At the DFT-r2SCAN level, cubic cobalt monosilicide (CoSi) (P213) (B20 structure, [111] uniaxial tensile loading, lateral stresses relaxed to zero) shows a lowest phonon frequency (over a small supercell's wavevectors without the translations, negative if imaginary, at 20% tensile strain) of 2.68 THz.

According to PBE0-D3(BJ) on r2SCAN+rVV10 geometries, the reaction Si-O + HCl → Si-Cl + H-O of one molecule with one Si-O bond in SiO2 (amorphous, ordinary density, from bond switching) (scission of a representative 1.62 Å bond, with 4 O around the attacked silicon and 2 Si subtending 127° at the leaving oxygen) (remark: the glass is a bond-switching model) has a calculated gap of the cell at Γ (before the molecule comes) of 8.31 eV, a calculated gap of the cell at Γ (with the molecule beside it, before it reacts) of 7.74 eV and a calculated gap of the cell at Γ (in the product) of 8.24 eV.

According to rev-vdW-DF2, the reaction Hf(NH2)F4* + H* → Hf(NH2)F3* + HF* on Hf/N-terminated HfN(100) (remark: this method missed its lab check; a much lower path may exist; the path's real top is probably higher; probably too high; only an estimate, as no saddle converged; a reactant or product has no intact minimum) has an activation barrier from the separately adsorbed reactants of 4.14 eV.

According to PBEsol on r2SCAN geometries, vacancy-mediated migration of Bi in trigonal divanadium nitride (V2N) (P-31m) (on the V sublattice, in a pair with one V vacancy) (remark: not checked against measurements; activation energies built on it missed their lab check) has a migration barrier (within the (001) plane) of 3.77 eV, a upper bound on the migration barrier (in all three dimensions) of 4.08 eV and a top of the highest hop in which the guest moves (above the lowest guest-vacancy pair) of 3.14 eV.

According to PBEsol + Kubo-Greenwood, F atoms randomly occupying interstitial sites in cubic scandium trialuminide (Al3Sc) (Pm-3m) (5.8 defects per 100 lattice sites, static lattice, directionally averaged) (remark: not checked against measurements; the interstitials may not be on their most stable site) has a residual resistivity of 66.8 μΩ cm and a residual resistivity per defect concentration of 12 μΩ cm per % of sites.

According to HSE06 on r2SCAN geometries, Cl-substituted InAs (F-43m, As-site dopant fraction 6.25%, dopant concentration 1.1×10²¹ cm⁻³) (periodic array of neutral dopants, at the undoped r2SCAN+rVV10 lattice, site symmetry mm2, no spin-orbit coupling) (remark: not checked against measurements) has a calculated band gap of the undoped host of 0.377 eV.

According to RPBE on r2SCAN geometries, Ru-site Ga in amorphous Ru37Ta37N26 (averaged over sites) (remark: not checked against measurements; a learned potential made the glass; some hops end in hardly any well; some hops differ from the host atom's; only 1 site gave a value; sites were chosen for an easy hop of the host's atom) has an activation energy of the vacancy hop relative to Ru's own (barrier difference less binding) of -0.83 eV.

At the ωB97M-V//r2SCAN+rVV10 level, the reaction O-H* + Sn(NMe2)4 → O-Sn(NMe2)3* + HNMe2 (first ligand exchange) on hydroxylated m-HfO2 ((-111)) with surface densities of 2.3 terminal OH, 2.3 bridging OH and 2.3 H2O per nm² (in-plane supercell area 1.31 nm²) (remark: r2SCAN+rVV10 missed its lab check on barriers; a barrierless path may exist; the path ends above the lowest product, and the step's own rise may be far lower) shows an overall barrier (largest rise from any state to a later one, desorption included) of 1.12 eV.

At the RPBE//rev-vdW-DF2 level, dissociation of adsorbed Si3H8 into SiH3SiH2SiH2* and H* on Si-terminated CoSi2(111) bearing 1.3 ⁱPr-amd per nm² (1.49 nm² cell, iPr-amd: N,N'-diisopropylacetamidinate) shows a reverse activation barrier from the separately adsorbed products of 1.17 eV and an energy of the transition state relative to the gas-phase reactant of 1.85 eV.

At the r2SCAN + T-matrix and Boltzmann transport level, Be incorporated on the Ga sublattice in rhombohedral indium gallium zinc oxide (ZnInGaO4) (R3m) (orientationally averaged, ordered configuration, +1 charge state, without scattering by free carriers) (remark: this method missed its lab check on dopants that give free carriers; the defect's scattering is probably a little low; the real, disordered material conducts heat much less well) shows a threshold defect concentration (lowering the lattice thermal conductivity at 300 K by 10%) of 2.3e+19 cm⁻³ and a threshold defect concentration (lowering the lattice thermal conductivity at 300 K by 50%) of 5.9e+20 cm⁻³.

According to DFT-r2SCAN, P-doped In2O3 (Ia-3, 9.5×10²⁰ cm⁻³, 3.12% of In sites substituted) (ordered array of neutral impurities, 6 nearest-neighbor O, pure host's r2SCAN lattice, local symmetry 2, spin-orbit coupling neglected) (remark: the same calculation in HSE06 missed its lab check) has a calculated change in the band gap (undoped host with as many electrons in jellium) of -0.042 eV, a rise of the absorption edge (undoped host with as many electrons in jellium) of 1.684 eV, an optical effective mass (undoped host with as many electrons in jellium) of 0.462 m_e and a unscreened plasma energy (undoped host with as many electrons in jellium) of 2.39 eV.

According to ωB97X-D3(BJ), the gas-phase protolysis Pt(MeCp)(CH3)(OH)2 + H2O → Pt(MeCp)(OH)3 + CH4 has an activation entropy at 298 K and 1 bar (from separated reactants, singlet path) of -161.1 J/(mol K) and a zero-point contribution to the activation enthalpy (from separated reactants, singlet path) of -2.1 kJ/mol.

According to harmonic transition-state theory on RPBE//rev-vdW-DF2, scission of surface-bound Ni(CH3)Cl into surface-bound NiCl and CH3 on Ni(111) has a log10 of the forward rate constant in s⁻¹ (200 °C) of 7.3, a log10 of the forward rate constant in s⁻¹ (300 °C) of 8.2, a log10 of the forward rate constant in s⁻¹ (400 °C) of 8.9 and a log10 of the backward rate constant in s⁻¹ (300 °C, per site at unit coverages) of 10.5.

At the RPBE//r2SCAN+rVV10 level, the reaction Zn(C2H5)2(g) + H* → ZnC2H5* + C2H6(g) (exchange with a surface group; the molecule's C atom bonds to the surface group's H atom, and the rest of the molecule stays on the surface) at a surface N adatom on H-covered GaN(0001)-(2×2) surface with N adatoms (in-plane supercell area 1.05 nm²) (remark: not checked against measurements) shows an adsorption energy before reaction (negative if bound) of 0.54 eV, a reaction energy (from the separated reactants to the separated products) of -0.69 eV, a reaction energy (from the separated reactants to the adsorbed products, before desorption) of -0.44 eV and a desorption energy of the gaseous product of -0.25 eV.

At the r2SCAN+rVV10 level, a freestanding Hf0.5Zr0.5O2 membrane with (101) faces and 6 cation layers, derived from the tetragonal P42/nmc polymorph (indexed with a 3.6 × 3.6 × 5.2 Å unit cell, Hf and Zr alternating plane by plane, unpassivated faces, 2 Sm at Hf sites plus 1 vacant O site per 45 Å² cell, dopants in the next-to-outermost cation layer) (remark: not checked against measurements) shows a solution energy (taking up bixbyite Sm2O3 and giving off monoclinic HfO2) of -0.705 eV per Sm and a change on doping in the vacuum-level step (face near the dopants minus far face) of -1.24 eV.

According to LAK on r2SCAN geometries, an In atom (neighbours O at 2.08, 2.19, 2.19, 2.21, 2.27 and 2.47 Å; nearest metal Ga at 3.12 Å; 3.1 Å from the defect) at interstitial H (charge +1; as a hydroxyl; nearest metals Ga at 2.4 Å, In at 2.6 Å, In at 2.7 Å, In at 2.9 Å and Ga at 3.1 Å) in amorphous indium gallium oxide with an atomic In:Ga ratio of 1:2 (remark: such values missed their lab check, which had only other elements; a learned potential made the glass; the sign means little, as η is near 1) has a quadrupole coupling C_Q of ¹¹⁵In of -217 MHz and a field-gradient asymmetry η of 1.